DFT results

CaCuO2 (space group Cmcm), neutral V_Cu, 32-atom cell by PBEsol → density of states within about 0.4 eV of the Fermi level 0.142 states/eV per atom
Rb2ZrBr6 (space group I4/m) by HSE06 → computed widest gap near the Fermi level 3.827 eV, computed gap between filled and empty levels 3.827 eV
La2IrAg (space group R-3m) by vdW-DF-cx → computed band gap 0.00 eV
NbMo3Se6Te2 (space group P1), Sb_Se (site 1 of 6), 1 in 12 by OFR2 (remark: doubtful: it includes the strain energy of another functional's geometry) → substitution energy 1.76 eV
TaNbC2 (space group P-3m1), Cl_C (next to 4 Nb and 1 Ta), 1 in 16 by TPSS → density of states within about 0.4 eV of the Fermi level 0.385 states/eV per atom
Bi3SbSe3Te3 (space group Cm), As_Bi (site 1 of 3), 1 in 12 by r²SCAN+D3(BJ) → substitution energy 0.80 eV
Pb4CdS3Se2 (space group R3m) by LDA → mean electron mass 0.13 electron masses
α-ThSi2-type LaGe2 (space group I41/amd), As substituting for Ge, 1 in 20 by r²SCAN+SOC → density of states within about 0.4 eV of the Fermi level 0.433 states/eV per atom
Ge8SSe2Te5 (space group Pm) by HSE06 → computed widest gap near the Fermi level 0.599 eV, computed gap between filled and empty levels 0.599 eV
BaCdBiF, (100)-cut slab, about 9 Å thick (on the ordered crystal's own axes), with As for the outermost Bi by HISS → electron affinity 1.78 eV
Tl2CrFeF6 (space group I4/mmm), Zn_Tl, 1 in 6 by PBEsol+DMFT → largest lasting moment of a d shell in the paramagnet 3.925 μB, largest instantaneous moment of a d shell 3.955 μB
Cd4FeOTeSe3 (space group P1) by r2SCAN → energy of formation -0.65 eV per atom